First-principles data

crystal	system	functional	remark	ΔE_des of the etch product [eV]
YF3 (010)	reaction Y(acac)* + 2 F* → Y vacancy + YF2(acac)(g) at a top Y atom (originally bonded to 8 F), 1.66 nm² cell	RPBE//r2SCAN+rVV10	not checked against measurements	2.15
NiCl2 (10-14)	reaction Ni(SCH3)* + Cl* → Ni vacancy + NiCl(SCH3)(g) at a top Ni atom (originally bonded to 5 Cl), 1.44 nm² cell	r2SCAN+rVV10	not checked against measurements	3.71
bare α-Al2O3(0001)	reaction Al(HCOO)3* + 3 H* (on O) → Al vacancy holding 3 H + Al(HCOO)3(g) at a top Al atom (originally bonded to 3 O), 1.37 nm² cell	r2SCAN+rVV10	not checked against measurements	6.11
SrF2 (111)	reaction Sr(CH3)* + F* → Sr vacancy + SrF(CH3)(g) at a top Sr atom (originally bonded to 7 F), 1.29 nm² cell	rev-vdW-DF2//r2SCAN+rVV10	not checked against measurements	5.77
CoCl2(10-14)	reaction CoBr2* → Co vacancy + CoBr2(g) at a top Co atom (originally bonded to 5 Cl), 1.49 nm² cell	ωB97M-V//r2SCAN+rVV10	not checked against measurements	3.07
fluorinated monoclinic ZrO2(-111), with 18.0 F per nm²	reaction Zr(acac)2* + 2 F* → Zr vacancy + ZrF2(acac)2(g) at a top Zr atom (originally bonded to already come out onto the surface, 6.4 Å from its site, and has 6 F), in a rebuilt form of the surface, 1.33 nm² cell	rev-vdW-DF2//r2SCAN+rVV10	not checked against measurements; crowded by its periodic images; includes a rearrangement of the surface; the surface has many rebuilt forms, and lower ones may exist; the surface is metastable, as it has a lower form	3.03
amorphous HfO2 with 6.7 F/nm²	reaction HfI2* + 2 F* → Hf vacancy + HfF2I2(g) at a top Hf atom (originally bonded to 5 F and 1 O), 1.19 nm² cell	rev-vdW-DF2//r2SCAN+rVV10	not checked against measurements; a state may be metastable; one patch of a glass that a learned potential made; the surface is metastable, as it has a lower form	3.34
HfF4(100) surface with one added formula unit of HfF4	reaction HfBr* + 3 F* → HfF3Br(g) at the added Hf atom (originally bonded to 6 F), 1.52 nm² cell	RPBE//r2SCAN+rVV10	not checked against measurements	-0.28
(-111)-oriented β-ZrF4 surface	reaction Zr(CH3)* + 3 F* → Zr vacancy + ZrF3(CH3)(g) at a top Zr atom (originally bonded to 6 F), 1.80 nm² cell	RPBE//r2SCAN+rVV10	not checked against measurements	0.31
α-AlF3(01-12) with one added AlF3 unit	reaction Al(HCOO)3* → Al(HCOO)3(g) at the added Al atom (originally bonded to 5 F), 1.92 nm² cell	r2SCAN+rVV10	not checked against measurements; a state may be metastable	4.08
fluorinated hexagonal wurtzite (P6_3mc) ZnO(10-10) with 11.9 F/nm²	reaction Zn(HCOO)* + F* → Zn vacancy + ZnF(HCOO)(g) at a top Zn atom (originally bonded to 4 F and 1 O), 1.34 nm² cell	RPBE//r2SCAN+rVV10	not checked against measurements; the surface is metastable, as it has a lower form	0.97
(100)-oriented β-ZrF4 surface	reaction Zr(CH3)4* → Zr vacancy + Zr(CH3)4(g) at a top Zr atom (originally bonded to 6 F), 1.54 nm² cell	HSE06-D3(BJ)//r2SCAN+rVV10	not checked against measurements	1.96
MgCl2 (10-14)	reaction Mg(C2H5)2* → Mg vacancy + Mg(C2H5)2(g) at a top Mg atom (originally bonded to 5 Cl), 1.56 nm² cell	ωB97M-V//r2SCAN+rVV10	not checked against measurements	2.50
LaF3 (0001)	reaction La(C2H5)* + 2 F* → La vacancy + LaF2(C2H5)(g) at a top La atom (originally bonded to 9 F), 1.33 nm² cell	ωB97M-V//r2SCAN+rVV10	not checked against measurements	6.32
InF3(01-12)	reaction In(CH3)2* + F* → In vacancy + InF(CH3)2(g) at a top In atom (originally bonded to 6 F), 1.17 nm² cell	HSE06-D3(BJ)//r2SCAN+rVV10	not checked against measurements; a state may be metastable	2.71
non-crystalline AlOF	reaction Al(HCOO)2* + F* → Al vacancy + AlF(HCOO)2(g) at a top Al atom (originally bonded to 4 F and 2 O), in a rebuilt form of the surface, 1.39 nm² cell	ωB97M-V//r2SCAN+rVV10	not checked against measurements; a state may be metastable; one site of one small amorphous model	6.06